First-principles data

Crystal & System & Theory & Remark & Result \\
\hline
amorphous indium gallium zinc oxide with an atomic ratio of In:Ga:Zn = 3:1:1 & Ga atom (with a share of the trapped electrons; neighbours O at 1.88, 1.90 and 1.96 Å; nearest metal In at 2.71 Å; 1.75 Å from the defect) at an O vacancy with one H 2.7 Å away (charge -1; as H on metal; the missing O was bonded to 2 In and 1 Ga; the metals nearest to the vacant site are In at 1.5 Å, Ga at 1.7 Å, In at 2.9 Å, Zn at 3.2 Å and In at 3.3 Å) & r2SCAN meta-GGA & such values missed their lab check; a learned potential made the glass; metals trap two of the electrons, and in HSE06 such forms are almost never as stable as charge +1; includes a lasting rearrangement of the glass & C_Q(⁷¹Ga) -10.1 MHz; asymmetry η_Q of the quadrupole coupling tensor 0.23 \\
m-HfO2(-111) fluorinated to 18.3 F atoms/nm² & one impact of a neutral 5 eV O atom, normal incidence, impact parameter 1.14 Å to F (1.0 Å above the top) and 1.30 Å to Hf (0.5 Å below the top), slab at 0 K & RPBE molecular dynamics & not checked against measurements; the slab relaxed to another structure in this functional; one trajectory, not a mean & max. O depth relative to the highest host atom (positive below, negative above) 0.01 Å; peak recoil energy among slab atoms 0.92 eV \\